Calculations on a Bi_Sn center in rutile tin dioxide (charge 0, spin 1/2, about D2h symmetry) with r2SCAN on HSE06 geometries yield a net spin magnetization summed over all Bi sites of 0.20 electrons, a net spin magnetization summed over all O sites of 0.74 electrons and a net spin magnetization summed over all Sn sites of 0.06 electrons.